Computed values

Crystal, System, Method, Remark, Result
beta-silicon nitride, "silicon-site gallium (Ga_Si), charge 0, spin 1/2, about Cs symmetry, nucleus: N with 3 Si at 1.74 to 1.76 Å, 2.82 Å from the atom with the most spin, mean of 2 alike", r2SCAN on HSE06 geometries, in a test radical the isotropic part was over 25% off the all-electron value, isotropic ¹⁴N hyperfine coupling a 8.86 MHz; axial ¹⁴N hyperfine coupling b (A∥ = a + 2b) 6.14 MHz
aluminum nitride (AlN), "interstitial nitrogen (N_i), charge -2, spin 1/2, about Cs symmetry, nucleus: N with 4 Al at 1.88 to 1.91 Å, 5.12 Å from the atom with the most spin", hybrid DFT (HSE06), this charge is never the stable one, isotropic ¹⁴N hyperfine coupling a 4.81 MHz; axial ¹⁴N hyperfine coupling b (A∥ = a + 2b) 0.91 MHz; quadrupole coupling eQVzz/h of ¹⁴N -0.26 MHz; field-gradient asymmetry η 0.56; net spin on the atom (in its Voronoi cell) 0.018 electrons; net s spin on the atom (in its PAW sphere) 0.002 electrons